Simulation summary

MgZrRu4 [F-43m], +2% biaxial strain in the (001) plane by OFR2 -> theoretical band gap 0.0 eV
Au₃In [P6₃/mmc, #194] by r²SCAN+rVV10 -> theoretical band gap 0.0 eV
La₃N₂S [P-3m1, #164] by r²SCAN+rVV10+SOC -> theoretical band gap 0.0 eV
CuNi [Amm2, #38] by HSE06 hybrid DFT -> theoretical band gap 0.0 eV
Ba₄LuO₁₀Y₃ [Cm, #8], under biaxial strain of -3% in the (010) plane, other dimensions fixed by DSH+SOC -> theoretical band gap 5.5 eV
BiCdPSi [I2₁2₁2₁, #24] by HSE06 hybrid DFT -> theoretical band gap 0.4 eV
N₂Zr₃ [R-3m, #166], cell parameters taken from Ti₃N₂ by HSE06 hybrid DFT -> theoretical band gap 0.0 eV
CPdSc₃ [I4/mcm, #140] by HISS -> theoretical band gap 0.0 eV
MgCuO2 [Cmme], -1.5% uniaxial strain along [010] by mBEEF -> theoretical band gap 0.0 eV
AgCl₅Li₄ [R3m, #160], uniaxial [1-100] strain of +1% by HSE06 hybrid DFT -> theoretical band gap 4.2 eV
CSi₃ [P-4m2, #115], under biaxial strain of +1.6% in the (001) plane, other dimensions fixed by DFT-LDA -> theoretical band gap 0.0 eV
rock-salt RbCl [Fm-3m] by r²SCAN0 -> theoretical band gap 7.3 eV [measured: band gap 8.3 eV]
AgHfTa [P4/nmm, #129] by BLYP -> theoretical band gap 0.0 eV
In3AsS3 [Cm], +3% uniaxial strain along [001] by DFT (PBEsol) (remark: doubtful: the gap is so narrow that the bands may be crossed or inverted) -> theoretical band gap 0.1 eV
CaHfPt₂Sn [I-4m2, #119] by optB86b-vdW -> theoretical band gap 0.0 eV
zinc-blende AlN, shear strain of +2.25% between the [110] and [001] directions by DFT (PBEsol) -> theoretical band gap 3.1 eV [measured: unstrained AlN (zincblende, F-43m): band gap 5.34 eV]
GeO₆TiZn₂ [R3, #146] by HISS -> theoretical band gap 5.2 eV
Ca₂S₄Th [Cmmm, #65], uniaxial [001] strain of -3% by HSE06 hybrid DFT -> theoretical band gap 3.3 eV
CsIN₃Rb [P42₁2, #90] by TPSSh -> theoretical band gap 5.0 eV
Nb4TaMo [P-3m1] by r²SCAN+SOC -> theoretical band gap 0.0 eV
InHOSe [P21/m], on the lattice of LuHOSe by CAM-B3LYP -> theoretical band gap 3.0 eV
AgAuCaSr [Amm2, #38] by HSE12 -> theoretical band gap 0.0 eV
C₃Lu₂N₆ [R32, #155], biaxially strained by +0.75% in the (10-10) plane by HSE06 hybrid DFT -> theoretical band gap 4.9 eV
Ca₂F₆Sr [P-31m, #162], under biaxial strain of +1.6% in the (0001) plane, other dimensions fixed by HISS -> theoretical band gap 9.8 eV
InN₆Y₅ [P2/m, #10] by HSE06 hybrid DFT -> theoretical band gap 1.6 eV
ScInN2 [P4/nmm], +1.5% biaxial strain in the (001) plane by TPSSh -> theoretical band gap 1.2 eV
MoPd5 [Cmmm] by HSE06 hybrid DFT -> theoretical band gap 0.0 eV
In2Ga2SbAs3 [P3m1] by DFT-LDA -> theoretical band gap 0.0 eV
Hf₃S₄Te₂ [C2/m, #12] by r²SCAN+D3(BJ) -> theoretical band gap 0.0 eV
Bi₂O₆SrTi [R3, #146], 4 GPa by mBEEF -> theoretical band gap 3.2 eV
MgScPtRh [F-43m] by M06-SX -> theoretical band gap 0.0 eV
AgPt₂Zn [P4/mmm, #123], 6 GPa by HISS -> theoretical band gap 0.0 eV